Calculated properties

rhombohedral F6FeHf in R-3, rhombohedral | MACE-MPA-0 (machine-learned potential) | wavenumber of the lowest-lying optical phonon at the Brillouin zone centre (negative if imaginary) 22.42 cm-1
monoclinic ordered Sr0.5Ba0.5O2 in C2/m, monoclinic | DFT (PBEsol) | wavenumber of the lowest-lying optical phonon at the Brillouin zone centre (negative if imaginary) 49.18 cm-1 | ε∞ (isotropic average) 3.549 | orientationally averaged refractive index in the long-wavelength limit 1.884
tetragonal Ag2CuIn2 in I4mm, tetragonal | DFT (PBEsol) | wavenumber of the lowest-lying optical phonon at the Brillouin zone centre (negative if imaginary) 60.17 cm-1
monoclinic C8H18N2Te4 in C2/m, monoclinic, under 1 GPa | r²SCAN+D3(BJ) | wavenumber of the lowest-lying optical phonon at the Brillouin zone centre (negative if imaginary) -56.74 cm-1
monoclinic Cd2SSe3Te6Zn8 in Pm, monoclinic | Stillinger-Weber (force field) | wavenumber of the lowest-lying optical phonon at the Brillouin zone centre (negative if imaginary) 36.41 cm-1
trigonal GeLaN2O2Sc in P3m1, trigonal | DFT (PBEsol) | wavenumber of the lowest-lying optical phonon at the Brillouin zone centre (negative if imaginary) 85.92 cm-1
monoclinic Al5As2InNP3 in Pm, monoclinic | DFT (PBEsol) | wavenumber of the lowest-lying optical phonon at the Brillouin zone centre (negative if imaginary) 58.14 cm-1
monoclinic Cr9Ir in C2/m, monoclinic | PET-OMat-S (machine-learned potential) | wavenumber of the lowest-lying optical phonon at the Brillouin zone centre (negative if imaginary) 101.8 cm-1
trigonal PSb2Y3 in P-3m1, trigonal | AM05 | wavenumber of the lowest-lying optical phonon at the Brillouin zone centre (negative if imaginary) 94.22 cm-1
monoclinic ordered CaTe0.8Se0.2 in C2/m, monoclinic | SevenNet-l3i5 (machine-learned potential) | wavenumber of the lowest-lying optical phonon at the Brillouin zone centre (negative if imaginary) 51.15 cm-1
cubic CdS4Sn3 in P-43m, cubic | PET-OMat-S (machine-learned potential) | wavenumber of the lowest-lying optical phonon at the Brillouin zone centre (negative if imaginary) -99.15 cm-1
Na2UO4 in Pbam, +4.5% shear strain between [100] and [010] | DFT (PBEsol) | wavenumber of the lowest-lying optical phonon at the Brillouin zone centre (negative if imaginary) 55.63 cm-1 | ε∞ (isotropic average) 3.837 | orientationally averaged refractive index in the long-wavelength limit 1.959